At the r2SCAN on r2SCAN+rVV10 geometries level, adsorbed atomic O on Ru(0001), with a full layer of H in fcc hollows (coverage 0.99 per nm²) (remark: at best metastable, as a reacted form is lower; a bond of the surface opens) shows a work function after adsorption of 5.15 eV.